- Ge5Si9 (R3m), +1.5% uniaxial strain along [0001], other dimensions held: PBE hole effective mass (harmonic mean over directions) 0.148 m₀, strain energy per atom 2.433 meV per atom, tension-positive uniaxial stress 2.484 GPa
- B4 magnesium monoxide, +3% biaxial strain in the (11-20) plane: PBE hole effective mass (harmonic mean over directions) 1.040 m₀, strain energy per atom 11.73 meV per atom, ⟨σ∥⟩ (tension positive) 5.255 GPa
- Cd4HgS5 (No. 44): LDA hole effective mass (harmonic mean over directions) 0.171 m₀, polycrystalline shear modulus in the Voigt-Reuss-Hill approximation 17.85 GPa, polycrystalline Young's modulus (Hill) 49.03 GPa
- Ba3SrNb2O9 (No. 194), at 4 GPa: WC hole effective mass (harmonic mean over directions) 2.250 m₀
- Mg4TeSeS2 (Cm): MS2 (remark: doubtful) hole effective mass (harmonic mean over directions) 0.682 m₀
- CrCoO3 (R3c): vdW-DF-cx (remark: not the ground state; doubtful: the gap is so narrow that the bands may be inverted) hole effective mass (harmonic mean over directions) 2.966 m₀
- Pb4ICl7 (No. 6): PBE+D3(BJ) hole effective mass (harmonic mean over directions) 1.652 m₀
- Ga3AlN4 (No. 6), -1.2% uniaxial strain along [010]: PBEsol hole effective mass (harmonic mean over directions) 0.525 m₀, strain energy per atom 1.554 meV per atom, tension-positive uniaxial stress -3.642 GPa
- KBiTe2 (No. 166), +1.6% biaxial strain in the (0001) plane: PBE (remark: doubtful) hole effective mass (harmonic mean over directions) 1.282 m₀
- MgSiAs2O8 (Amm2), +2% uniaxial strain along [010], other dimensions held: PBEsol (remark: doubtful) hole effective mass (harmonic mean over directions) 2.635 m₀
- SnGe7Si4 (Cm): r²SCAN (remark: doubtful: the gap is so narrow that the bands may be inverted) hole effective mass (harmonic mean over directions) 0.130 m₀
- Lu2TaNbO8 (No. 3): vdW-DF2 hole effective mass (harmonic mean over directions) 1.814 m₀
- HfZr2O6 (No. 5), -2.4% uniaxial strain along [100]: r²SCAN+rVV10 (remark: doubtful) hole effective mass (harmonic mean over directions) 2.435 m₀
- BaPbZr2O6 (No. 25), -3.6% uniaxial strain along [100]: LDA (remark: doubtful) hole effective mass (harmonic mean over directions) 1.429 m₀
- MgCdS2 (No. 166), -1.6% uniaxial strain along [11-20]: GLLB-SC hole effective mass (harmonic mean over directions) 0.833 m₀
- InGa5N6 (No. 8), +1% biaxial strain in the (001) plane: PBEsol hole effective mass (harmonic mean over directions) 0.379 m₀, strain energy per atom 2.231 meV per atom, ⟨σ∥⟩ (tension positive) 3.054 GPa
- Mg4SnZnO6 (No. 10): mBJ hole effective mass (harmonic mean over directions) 1.686 m₀
- wurtzite gallium monoarsenide (No. 186), -1.5% uniaxial strain along [11-20]: r²SCAN hole effective mass (harmonic mean over directions) 0.144 m₀, strain energy per atom 2.071 meV per atom, tension-positive uniaxial stress -1.936 GPa [measured: unstrained GaAs (phase not stated): hole mass 0.082 m_e (4 K)]
- Ga2AsP (No. 156): rSCAN hole effective mass (harmonic mean over directions) 0.202 m₀
- thallium monofluoride, nanosheet: GLLB-SC (remark: doubtful) hole effective mass (harmonic mean over directions) 2.014 m₀
- Sr3HfTi2O9 (No. 123), +2.4% uniaxial strain along [001]: PBEsol hole effective mass (harmonic mean over directions) 1.641 m₀, strain energy per atom 6.461 meV per atom, tension-positive uniaxial stress 6.876 GPa
- cinnabar mercury(II) telluride: PBE+D3(BJ) (remark: doubtful) hole effective mass (harmonic mean over directions) 0.976 m₀ [measured: HgTe (F-43m): hole mass 0.5 m_e]
- ScInAl2O6 (No. 164), at 9 GPa: TPSS hole effective mass (harmonic mean over directions) 1.545 m₀
- ScInSiGeO7 (No. 1): PBE hole effective mass (harmonic mean over directions) 2.159 m₀